{"formula": "Sb1 Sc1 Te1", "sg": "No. 62", "xc": "HSEsol", "E_form [eV/atom]": -1.02}
{"formula": "double perovskite Ca₂ScNbO₆", "xc": "r²SCAN", "E_form [eV/atom]": -3.42}
{"formula": "N4 Pu1 Sr3", "sg": "No. 42", "xc": "r²SCAN", "E_form [eV/atom]": -1.04}
{"formula": "Al1 Hf4 N3", "sg": "No. 194", "xc": "r²SCAN", "E_form [eV/atom]": -1.57}
{"formula": "Al12 Fe7", "sg": "No. 2", "xc": "r²SCAN", "E_form [eV/atom]": -0.23}
{"formula": "Ba3 In1 Zn1", "sg": "No. 63", "xc": "r²SCAN", "E_form [eV/atom]": -0.32}
{"formula": "Ge2 Li6 Zn1", "sg": "No. 12", "xc": "r²SCAN", "E_form [eV/atom]": -0.34}
{"formula": "Ag2 S3 Te1", "sg": "No. 9", "xc": "r²SCAN", "E_form [eV/atom]": -0.09}
{"formula": "Cs1 N2 P1", "sg": "No. 64", "xc": "rev-vdW-DF2", "E_form [eV/atom]": -0.60}
{"formula": "Co1 Dy2 Ga6", "sg": "No. 225", "xc": "r²SCAN", "E_form [eV/atom]": -0.57}
{"formula": "Cs1 Pt2 Se3", "sg": "No. 166", "xc": "r²SCAN", "E_form [eV/atom]": -0.79}
{"formula": "Al22 Mg7 O40", "sg": "No. 8", "xc": "r2SCAN0", "E_form [eV/atom]": -3.30}
{"formula": "Ag1 Cl4 Sb1", "sg": "No. 13", "xc": "r2SCAN+rVV10", "E_form [eV/atom]": -0.91}
{"formula": "MgZn2-type ThMn₂", "xc": "r²SCAN", "E_form [eV/atom]": -0.02}
{"formula": "Hf3 Zr1", "sg": "No. 194", "xc": "r²SCAN", "E_form [eV/atom]": 0.01}
{"formula": "YSbSe3", "sg": "R3m", "xc": "r²SCAN", "E_form [eV/atom]": -1.19}